1. CoNiGeSi [Pmn21, #31], (010) surface plane, slab thickness = 10.5 Å: GGA-PBE (remark: doubtful: it includes the strain energy of another functional's geometry) surface energy σ 2.00 J m-2
2. CdIn2S4 [Ama2, #40]: r²SCAN theoretical widest gap in the density of states around EF 1.485 eV, theoretical energy gap between occupied and unoccupied states 1.485 eV [experiment: CdIn2S4 (spinel, Fd-3m): band gap 2.28 eV (300 K, indirect, allowed, optical)]
3. ullmannite (NiSbS), Pb_Sb, 25% Pb doping: LDA density of states N(E) averaged over approximately EF ± 0.4 eV 0.478 states/eV per atom
4. MgInAlO4 [R3m, #160]: MACE-MPA-0 (machine-learned potential) (remark: without LO-TO splitting) highest optical phonon frequency at Γ 670 cm^-1
5. LaPtIn [P-62m, #189], (10-10) surface plane, slab thickness = 6.6 Å: GGA-PBEsol density of states N(E) averaged over approximately EF ± 0.2 eV 0.818 states/eV per atom
6. AuCrO2 [R-3m, #166]: r²SCAN maximum atom-resolved spin moment 2.909 Bohr magnetons
7. In3Ga2P2As3 [R3m, #160]: GGA-PBEsol Hill shear modulus 33.63 GPa, modulus of elasticity (Hill average) 85.92 GPa, C11 114.5 GPa, C12 41.47 GPa, C13 35.12 GPa, C33 127.0 GPa
8. InS [P63/mmc, #194], Pb_In, 1/16 substitution: optB86b-vdW (remark: doubtful: it includes the strain energy of another functional's geometry) substitution energy E_sub 1.35 eV